First-principles data

* the gas-phase ligand exchange GaF3 + SiH2Cl2 → GaHF2 + SiHCl2F: ωB97M-V//ωB97X-D3(BJ) (remark: not checked against measurements) H(products) − H(reactants) at 298 K -94.9 kJ mol⁻¹, ΔG$_{r}$ at 1 bar and 100 °C -98.6 kJ mol⁻¹, ΔG$_{r}$ at 1 bar and 200 °C -99.7 kJ mol⁻¹, ΔG$_{r}$ at 1 bar and 300 °C -100.8 kJ mol⁻¹, ΔG$_{r}$ at 1 bar and 400 °C -101.9 kJ mol⁻¹
* bare, unpassivated (110) RuAl, Sn atom (in Cl2Sn; bonded to 2 Cl, and to Ru of the surface) of reacted SnCl4 (split into Cl2Sn (on Ru) and 2 × Cl (on Al and Ru)), adsorbed at a surface density of 1.00 × 10¹⁴ per cm²: r2SCAN on r2SCAN+rVV10 geometries (remark: other products may be lower) Bader atomic charge q(Sn) in the electronic ground state 1.05 e, Bader charge on Sn in the core-hole state, including the charge of the hole 0.97 e, core-hole-induced increase in the adsorbate's Bader electron count (overestimates CT) 1.01